At the PBE level, a Sb_{S} center in CsLaS2 (R-3m, #166) (substitution level 1/14) shows a lattice constant a of 4.387 Å, a lattice constant c of 24.39 Å, a mean distance from the doped site to its 3 nearest neighbours of 3.250 Å and a change in volume per atom of 2.458 %.